When CsKBa₄As₂Br₄ (space group No. 44) is calculated with DFT (PBE), the electron band mass is 0.29 m0.